First-principles data

crystal & symmetry & system & functional & remark & result \\
\hline
Y2AuCuSi2 & P-6m2 & (11-20) surface, 4.2 Å film & DFT (PBEsol) & - & electron affinity χ 3.86 eV \\
ZrBrCl & - & Se$_{\mathrm{Cl}}$ center in a sheet, 12.5% Se substitution & hybrid DFT (HSE06) & doubtful: the step to a band edge, which was taken from another method's bands, may not hold here & VBM depth below vacuum 4.80 eV \\
WAl5 & P6322 & Na substituting for W, 1 in 8 & r2SCAN+SOC & - & substitution energy 3.23 eV \\
Pt5CuP & P4/mmm & neutral Pt vacancy (12-fold site), 28-atom cell & DFT (r2SCAN) & - & mean outward relaxation of the nearest neighbours around the defect -0.040 Å; greatest distance moved by any host atom 0.055 Å \\
Ca2FeSbO6 & P21/c & Mn substituting for Fe, 1 in 4 & r2SCAN+rVV10 & not the ground state; doubtful: it includes the strain energy of another functional's geometry & substitution energy -0.92 eV \\
PtNi$_{6}$(11$\bar{2}$0) slab & R$\bar{3}$m, No. 166 & t$_{film}$ = 5.1 Å & DFT (PBEsol) & - & mean nearest-neighbour distance 2.376 Å; distance between the top and bottom atomic planes of the slab 4.137 Å; minimum nearest-neighbour distance 2.343 Å \\
TiPt$_{2}$Ga & P6$_{3}$/mmc, No. 194 & - & PET-OMat-S (machine-learned potential) & - & Hill-averaged shear modulus G$_{H}$ 46.33 GPa; Young's modulus (Voigt–Reuss–Hill average) 127.9 GPa; C11 269.3 GPa; C12 144.3 GPa; C13 122.7 GPa; C33 291.4 GPa \\
Pt$_{2}$BiSe$_{3}$ & R$\bar{3}$m, No. 166 & In$_{\mathrm{Bi}}$ center, substituted fraction x = 1/4 & HSE06+D3(BJ) & - & substitution energy -0.64 eV \\
FeGa & R$\bar{3}$m, No. 166 & Au$_{\mathrm{Fe}}$ center (site 1 of 3), substituted fraction x = 1/13 & DFT (PBEsol) & - & substitution energy 1.85 eV \\
PdGaAl & I4mm, No. 107 & - & SevenNet-l3i5 (machine-learned potential) & - & bulk modulus B$_{0}$ 129 GPa \\
BaLa$_{2}$Co & R$\bar{3}$m, No. 166 & - & DFT (PBEsol) & - & ΔE$_{f}$ -0.03 eV/atom \\
InGaAlAs3 & C2 & Sn substituting for As (next to 1 Al, 1 Ga and 2 In), 1 in 18 & r2SCAN+rVV10 & doubtful: it includes the strain energy of another functional's geometry & substitution energy 1.93 eV \\
Na$_{2}$ZnSn$_{2}$S$_{6}$ & Fdd2, No. 43 & Li$_{\mathrm{Na}}$ center, substituted fraction x = 1/8 & DFT (r2SCAN) & - & substitution energy 0.16 eV \\
Zr2Sn3S3Se7 & P1 & neutral Se vacancy (site 4 of 7), 30-atom cell & r2SCAN+D3(BJ) & - & mean outward relaxation of the nearest neighbours around the defect 0.167 Å; greatest distance moved by any host atom 0.417 Å \\
Pd$_{2}$AuSn$_{4}$ & R$\bar{3}$m, No. 166 & Au$_{\mathrm{Pd}}^{0}$ center, simulation box of 28 atoms & DFT (r2SCAN) & - & density of electronic states g(E) within roughly 0.4 eV on either side of the Fermi level 0.338 states/eV per atom \\
Hf$_{2}$ZrTiSi$_{8}$ & C222, No. 21 & - & DFT-LDA & doubtful: it includes the strain energy of another functional's geometry & ΔE$_{f}$ -0.61 eV/atom \\